[r2SCAN+rVV10] free-standing SnO2 in the rutile structure (P42/mnm, (110) slab, thickness = 4 cation layers), 2 by 1 cell, each surface having taken up 2 NH3 for every 43 Å² (remark: not checked against measurements): specific surface energy (mean of both faces, relative to the crystal and free NH3 at 0 K) = 0.16 J/m^2, formation energy from bulk rutile (P42/mnm) and free NH3 molecules at 0 K = 52.4 meV per cation, ΔE_ads per NH3 vs. the bare slab (exothermic if negative) = -1.824 eV